When low-density a-InGaZnO₄ (ρ = 5.53 g/cm³) (defect-free) is calculated with r2SCAN (remark: such values missed their lab check; a learned potential made the glass), the mean size of the quadrupole coupling C_Q of ¹⁷O (mean over 8 quenched samples) is 3.87 MHz, the mean size of the quadrupole coupling C_Q of ¹⁷O (lowest of 8 quenched samples) is 3.72 MHz, the mean size of the quadrupole coupling C_Q of ¹⁷O (highest of 8 quenched samples) is 4.01 MHz, the scatter (1σ) of the mean size of the quadrupole coupling C_Q of ¹⁷O (over 8 quenched samples) is 0.13 MHz, the mean size of the quadrupole coupling C_Q of ⁶⁷Zn (mean over 8 quenched samples) is 23.7 MHz and the mean size of the quadrupole coupling C_Q of ⁶⁷Zn (lowest of 8 quenched samples) is 21.3 MHz.